Calculated properties

| crystal | space group | case | functional | remark | isotropic ²⁹Si hyperfine coupling a [MHz] | axial ²⁹Si hyperfine coupling b (A∥ = a + 2b) [MHz] |
|---|---|---|---|---|---|---|
| Si | - | Ga_Si–Al_Si complex, charge -1, spin 1/2, about C3v symmetry, nucleus: Si with 4 Si at 2.35 to 2.36 Å, 3.71 Å from the atom with the most spin, mean of 3 alike | r2SCAN on HSE06 geometries | the isotropic part lacks core polarization | -23.2 | -4.15 |
| 4H-SiC | P6_3mc | point defect Cl_C, 4H polytype, charge +2, spin 1/2, on the hexagonal site of C, about Cs symmetry, nucleus: Si with 4 C at 1.89 to 1.91 Å and 1 Si at 2.63 Å, 2.63 Å from the atom with the most spin | r2SCAN on HSE06 geometries | rough, as it's sensitive to the k-mesh; the isotropic part lacks core polarization | 1.59 | -1.13 |
| beta-Si3N4 | P6_3/m | point defect P_Si, charge -2, spin 1/2, about C1 symmetry, nucleus: Si with 4 N at 1.73 to 1.74 Å, 5.55 Å from the atom with the most spin | r2SCAN on HSE06 geometries | this charge is never the stable one; the isotropic part lacks core polarization | -6.69 | -0.21 |